First-principles data

At the r²SCAN+rVV10 level, In7GaP8 (F-43m) shows an electron occupation of the 5s subshell per indium atom of 1.0, a mean energy of the filled indium 5s states measured from the valence band edge of -6.07 eV, an electron occupation of the 5p subshell per indium atom of 1.7, an electron occupation of the 4s subshell per gallium atom of 1.0, a mean energy of the filled gallium 4s states measured from the valence band edge of -7.08 eV and an electron occupation of the 4p subshell per gallium atom of 1.8. According to DFT (r2SCAN), Y5Ag4In (P4/mmm) has an electron occupation of the 4d subshell per yttrium atom of 2.1, an yttrium 4d band centre (filled states only, Fermi level at zero) of -1.93 eV, an electron occupation of the 4d subshell per silver atom of 9.7, a silver 4d band centre (filled states only, Fermi level at zero) of -5.23 eV, an electron occupation of the 5s subshell per indium atom of 1.2 and an indium 5s band centre (filled states only, Fermi level at zero) of -5.82 eV. According to r²SCAN+rVV10, LiTlBaCl4 (P2_1/m) has an electron occupation of the 6s subshell per thallium atom of 2.0, a mean energy of the filled thallium 6s states measured from the valence band edge of -2.64 eV, an electron occupation of the 6p subshell per thallium atom of 0.7, an electron occupation of the 5p subshell per barium atom of 6.0, a mean energy of the filled barium 5p states measured from the valence band edge of -10.79 eV and an electron occupation of the 3p subshell per chlorine atom of 5.7. According to r²SCAN+rVV10, K2NaAlBi2 (Ibam) has an electron occupation of the 3p subshell per potassium atom of 6.0, a mean energy of the filled potassium 3p states measured from the valence band edge of -14.80 eV, an electron occupation of the 3p subshell per aluminum atom of 1.9, an electron occupation of the 6s subshell per bismuth atom of 1.7, a mean energy of the filled bismuth 6s states measured from the valence band edge of -10.11 eV and an electron occupation of the 6p subshell per bismuth atom of 4.2. According to r²SCAN+U+rVV10, LiMoBr6 (C2/m) has an electron occupation of the 4d subshell per molybdenum atom of 4.6, an electron occupation of the 4p subshell per bromine atom of 5.3 and a mean energy of the filled bromine 4p states measured from the valence band edge of -1.75 eV. At the DFT (r2SCAN) level, CaYIrGe2 (C2/m) shows an electron occupation of the 4p subshell per germanium atom of 3.2 and a germanium 4p band centre (filled states only, Fermi level at zero) of -2.75 eV. According to DFT (r2SCAN), SrCdB2O5 (C2/c) has an electron occupation of the 4d subshell per cadmium atom of 9.9, a mean energy of the filled cadmium 4d states measured from the valence band edge of -6.06 eV, an electron occupation of the 2p subshell per boron atom of 1.1, a mean energy of the filled boron 2p states measured from the valence band edge of -4.53 eV, an electron occupation of the 2p subshell per oxygen atom of 5.1 and a mean energy of the filled oxygen 2p states measured from the valence band edge of -2.71 eV. According to DFT (r2SCAN), Eu2CoAl4Ge2 (I4/mmm) has an electron occupation of the 3p subshell per aluminum atom of 2.0, an aluminum 3p band centre (filled states only, Fermi level at zero) of -3.63 eV, an electron occupation of the 4s subshell per germanium atom of 1.2, a germanium 4s band centre (filled states only, Fermi level at zero) of -8.44 eV, an electron occupation of the 4p subshell per germanium atom of 2.9 and a germanium 4p band centre (filled states only, Fermi level at zero) of -2.56 eV. At the r²SCAN+rVV10 level, BaSrAu (P3m1) shows an electron occupation of the 5p subshell per barium atom of 6.0, a barium 5p band centre (filled states only, Fermi level at zero) of -14.48 eV, an electron occupation of the 5d subshell per gold atom of 9.9 and a gold 5d band centre (filled states only, Fermi level at zero) of -4.94 eV. According to r²SCAN+U, Rb2KMnO4 (Imm2) has an electron occupation of the 2p subshell per oxygen atom of 5.0 and a mean energy of the filled oxygen 2p states measured from the valence band edge of -2.80 eV. According to DFT (r2SCAN), Pd3Bi2Te2 (C2/m) has an electron occupation of the 4d subshell per palladium atom of 9.3, a palladium 4d band centre (filled states only, Fermi level at zero) of -3.27 eV, an electron occupation of the 6s subshell per bismuth atom of 1.9, a bismuth 6s band centre (filled states only, Fermi level at zero) of -11.07 eV, an electron occupation of the 6p subshell per bismuth atom of 2.9 and a bismuth 6p band centre (filled states only, Fermi level at zero) of -3.34 eV. At the r²SCAN+rVV10 level, Bi4GeS7 (P-3m1) shows an electron occupation of the 3p subshell per sulfur atom of 4.6 and a mean energy of the filled sulfur 3p states measured from the valence band edge of -2.56 eV. According to r²SCAN+rVV10, TlCm5Se8 (I-4) has an electron occupation of the 6s subshell per thallium atom of 1.9, a mean energy of the filled thallium 6s states measured from the valence band edge of -4.01 eV, an electron occupation of the 6p subshell per thallium atom of 1.1, a Cm 6d electron count per atom (filled states) of 1.9, a Cm 5f electron count per atom (filled states) of 7.1 and a centre of the filled Cm 5f band with respect to the valence band maximum of -3.35 eV. At the DFT (r2SCAN) level, La2Mn3Cu9P7 (P-6) shows an electron occupation of the 5d subshell per lanthanum atom of 2.3, an electron occupation of the 4f subshell per lanthanum atom of 0.3, a lanthanum 4f band centre (filled states only, Fermi level at zero) of -2.36 eV, an electron occupation of the 3d subshell per manganese atom of 5.6, a manganese 3d band centre (filled states only, Fermi level at zero) of -3.58 eV and an electron occupation of the 3d subshell per copper atom of 9.7. According to DFT (r2SCAN), ScMg6Ag (P-6m2) has an electron occupation of the 3d subshell per scandium atom of 2.3, a scandium 3d band centre (filled states only, Fermi level at zero) of -1.02 eV, an electron occupation of the 4d subshell per silver atom of 9.9 and a silver 4d band centre (filled states only, Fermi level at zero) of -5.04 eV. At the DFT (r2SCAN) level, Sc5Zn2Te (I4/mcm) shows an electron occupation of the 5p subshell per tellurium atom of 4.6 and a tellurium 5p band centre (filled states only, Fermi level at zero) of -4.80 eV. According to DFT (r2SCAN), LaCoRh2B (P4/mmm) has an electron occupation of the 5d subshell per lanthanum atom of 2.2, a lanthanum 5d band centre (filled states only, Fermi level at zero) of -3.00 eV, an electron occupation of the 4f subshell per lanthanum atom of 0.3, a lanthanum 4f band centre (filled states only, Fermi level at zero) of -2.27 eV, an electron occupation of the 3d subshell per cobalt atom of 7.8 and a cobalt 3d band centre (filled states only, Fermi level at zero) of -1.99 eV. At the DFT (r2SCAN) level, Sc5P4O (I4) shows an electron occupation of the 3d subshell per scandium atom of 1.8, a scandium 3d band centre (filled states only, Fermi level at zero) of -3.34 eV, an electron occupation of the 3p subshell per phosphorus atom of 4.1, a phosphorus 3p band centre (filled states only, Fermi level at zero) of -3.29 eV, an electron occupation of the 2p subshell per oxygen atom of 5.0 and an oxygen 2p band centre (filled states only, Fermi level at zero) of -5.23 eV. At the DFT (r2SCAN) level, YTa2Ga2 (I4/mmm) shows an electron occupation of the 4p subshell per gallium atom of 2.4 and a gallium 4p band centre (filled states only, Fermi level at zero) of -2.33 eV. At the DFT (r2SCAN) level, Mg7Si2O8(OH)6 phase A shows an electron occupation of the 1s subshell per hydrogen atom of 0.3, a mean energy of the filled hydrogen 1s states measured from the valence band edge of -5.29 eV, an electron occupation of the 3p subshell per silicon atom of 0.9, a mean energy of the filled silicon 3p states measured from the valence band edge of -3.58 eV, an electron occupation of the 2p subshell per oxygen atom of 5.3 and a mean energy of the filled oxygen 2p states measured from the valence band edge of -2.23 eV. At the DFT (r2SCAN) level, CsIrHF6 (P1) shows an electron occupation of the 2p subshell per fluorine atom of 5.6 and a mean energy of the filled fluorine 2p states measured from the valence band edge of -4.75 eV. According to r²SCAN+rVV10, CdIn6Cl8 (R-3) has an electron occupation of the 4d subshell per cadmium atom of 10, a mean energy of the filled cadmium 4d states measured from the valence band edge of -7.85 eV, an electron occupation of the 5s subshell per indium atom of 1.8, a mean energy of the filled indium 5s states measured from the valence band edge of -2.17 eV, an electron occupation of the 5p subshell per indium atom of 0.9 and an electron occupation of the 3p subshell per chlorine atom of 5.5. According to DFT (r2SCAN), ZrPd3Si3 (Cmcm) has an electron occupation of the 4d subshell per zirconium atom of 3.2, a zirconium 4d band centre (filled states only, Fermi level at zero) of -2.57 eV, an electron occupation of the 4d subshell per palladium atom of 9.3, a palladium 4d band centre (filled states only, Fermi level at zero) of -4.21 eV, an electron occupation of the 3p subshell per silicon atom of 2.8 and a silicon 3p band centre (filled states only, Fermi level at zero) of -4.31 eV. At the r²SCAN+U+rVV10 level, PaTiI6 (P-31m) shows an electron occupation of the 6d subshell per protactinium atom of 2.5, an electron occupation of the 5f subshell per protactinium atom of 1.9, a mean energy of the filled protactinium 5f states measured from the valence band edge of -1.02 eV, an electron occupation of the 3d subshell per titanium atom of 2.7, a mean energy of the filled titanium 3d states measured from the valence band edge of -1.75 eV and an electron occupation of the 5p subshell per iodine atom of 5.2.